Calculated properties

Crystal; Symmetry; Theory; Result
YBiO2Se; P21/m; r2SCAN shifted to the HSE06 gap; "index of refraction along b at a wavelength of 589 nm 2.63; refractive index at 589 nm nearly normal to the bc plane 2.65; index of refraction at 589 nm for light polarized 8° from the c-axis 2.81"
Cs2PrSmS4; P2/m; r2SCAN+rVV10; "minimum Sm–S interatomic distance 2.83 Å; minimum Pr–S interatomic distance 2.88 Å; minimum Cs–S interatomic distance 3.47 Å"
YMg2Ir; Cmcm; r²SCAN; electronic DOS at the Fermi energy 0.56 per eV per atom
YCo2RhSi2; Imma; r²SCAN; ΔHf -0.80 eV per atom